Compound, Symmetry, Case, Functional, Remark, Result
YAl2Ge2, "P-3m1, #164", "antimony-on-germanium substitution (Sb(Ge)), sublattice concentration 1/12", DFT (PBEsol), doubtful: it includes the strain energy of another functional's geometry, substitution energy 0.72 eV
TiNbGe4, F222, "(110) surface, 8.7 Å film", DFT (PBE), -, electron work function 4.07 eV
BiSb3Se2Te3S, -, 2D slab, HSE06@PBE, -, calculated band gap E_g 0.91 eV
Hg3AsSe3SI, "P63mc, #186", "2D slab, 1L", r2SCAN+D3(BJ), -, cleaving energy 0.36 J/m^2
MgCuAl2, Cmcm, "(001) surface, 3.6 Å film", DFT (PBE), -, mean nearest-neighbour (NN) spacing 2.548 Å; height difference between the highest and lowest nuclei in the film 2.632 Å; minimum interatomic distance 2.511 Å
Mg2LaNi, Cmcm, -, DFT (PBEsol), -, enthalpy of formation -0.21 eV per atom
stishovite (SiO2), P42/mnm, -, DFT (r2SCAN), -, highest Γ-point phonon frequency of the simulation cell 957.0 1/cm
ordered W0.5Mo0.5O2, "Cm, #8", "2D slab, thickness of 3 layers", PBE+D3(BJ), -, E_vac − E_CBM 5.39 eV